{"formula": "amorphous multicomponent oxide with In, Ga and Zn cations in a mole ratio of 3:1:1", "case": "O atom (neighbours Ga at 1.82 Å (which has 4 O), Ga at 1.89 Å (5 O), In at 2.25 Å (6 O)), defect-free quenched configuration #7, spectral broadening 1 eV, measured ZnO peak used as the energy calibration standard", "xc": "r2SCAN with a full core hole", "remark": "such values missed their lab check; a learned potential made the glass", "oxygen K-edge XAS onset (0.25 Mb cross-section threshold) [eV]": 532.18, "spectral centroid E_c of the oxygen K-edge absorption in the range 528 to 548 eV [eV]": 538.61, "E_peak (O K-edge XAS, peak 1 of 3) [eV]": 534.3, "O K-edge absorption peak energy (2nd of 3 peaks) [eV]": 536.3, "hν at O K-edge XAS peak 3 of 3 [eV]": 538.3}
{"formula": "reaction Ru(C2H5)Cp(CO)2* + O* → Ru(CH3CH)Cp(CO)2* + OH* on Ru(0001) precovered with 7.5 O per nm²", "case": "in-plane cell area 1.59 nm²", "xc": "harmonic transition-state theory on RPBE//rev-vdW-DF2", "remark": "an adsorbed state may be short-lived; may be too fast, as any rise to the separated fragments isn't counted", "log₁₀(k_1/s⁻¹), forward step, per site with θ = 1 for each adsorbed reactant, T = 200 °C": -6.7, "log₁₀(k_1/s⁻¹), forward step, per site with θ = 1 for each adsorbed reactant, T = 300 °C": -3.4, "log₁₀(k_1/s⁻¹), forward step, per site with θ = 1 for each adsorbed reactant, T = 400 °C": -1.1}
{"formula": "Al(CH₃)₂Cl₂* → Al(CH₃)Cl₂* + CH₃* on the Al/Cu-terminated θ-CuAl₂(101) surface", "xc": "harmonic transition-state theory on r2SCAN+rVV10//rev-vdW-DF2", "remark": "the same calculation in rev-vdW-DF2 missed its lab check on barriers; DFT didn't follow the whole path", "log10(k_f/s⁻¹) at 200 °C": 5.6, "log10(k_f/s⁻¹) at 300 °C": 6.7, "log10(k_f/s⁻¹) at 400 °C": 7.5, "log10 k_b (s⁻¹ per site, unit coverages) at 300 °C": 1.9}
{"formula": "Ta₂O₅ (amorphous)", "case": "reaction Ta-O + H2S → Ta-SH + H-O of one molecule with one Ta-O bond, minimum from a search over such bonds", "xc": "r2SCAN+rVV10", "remark": "this method missed its lab check on reaction energies; a learned potential made the glass; the search is unsure in glasses with a metal; the attacked bond doesn't fully break", "reaction energy ΔE referenced to the isolated molecule and the bare glass, negative if favorable [eV]": -0.15}